Simulation summary

compound & case & method & remark & result \\
\hline
amorphous Ru$_{46}$W$_{28}$N$_{26}$ (a-Ru$_{46}$W$_{28}$N$_{26}$) & non-spin-polarized, neighbour cutoff = sum of covalent radii + 0.45 Å & r2SCAN & a learned potential made the glass & mean N-Ru distance 2.09 Å; mean Ru-Ru distance 2.76 Å; mean N-W distance 2.08 Å; mean Ru-W distance 2.86 Å; mean W-W distance 3.09 Å \\
amorphous Ru$_{37}$Ta$_{37}$N$_{26}$ (a-Ru$_{37}$Ta$_{37}$N$_{26}$) & non-spin-polarized, neighbour cutoff = sum of covalent radii + 0.45 Å & r2SCAN & a learned potential made the glass & mean N-Ru distance 2.15 Å; mean Ru-Ru distance 2.79 Å; mean N-Ta distance 2.16 Å; mean Ru-Ta distance 2.88 Å; mean Ta-Ta distance 3.23 Å \\